Calculated properties

Crystal, Method, Remark, Electron barrier [eV], Hole barrier [eV]
3C-SiC(110)–WP2 interface, r2SCAN with HSE06 band edges, this method failed its lab check, 0.28, 1.94